Calculated properties

crystal, space group, case, method, ¹⁷O quadrupolar coupling constant C_Q [MHz], Voronoi spin population of the atom [electrons]
monoclinic O2Zr, No. 14, "niobium–nitrogen defect pair (Nb(Zr)–N(O)), charge -1, spin 1/2, on the O site with 4 Zr at a mean 2.21 Å, about C1 symmetry, nucleus: O with 1 Nb at 2.03 Å and 2 Zr at 2.08 to 2.14 Å, 2.03 Å from the atom with the most spin", r2SCAN on HSE06 geometries, -1.39, 0.028